First-principles data

Q: What does RPBE give for Ir (fcc) sigma-9 (114)[1-10] symmetric tilt boundary containing Ta (one solute atom per 1.25 nm²) (remark: the same calculation in r2SCAN missed its lab check)?
A: The segregation energy from a substitutional site in bulk Ir (negative if bound) (most stable site) is -0.56 eV.